DFT results

Within PET-OMat-S (machine-learned potential), Ca2V2O7 (C2/m) is found to have a lowest ω_opt(Γ) (< 0 if imaginary) of 112.1 cm^-1. Nb11Ni (Immm) was studied in PBEsol, where its lowest ω_opt(Γ) (< 0 if imaginary) equals 112.6 cm^-1.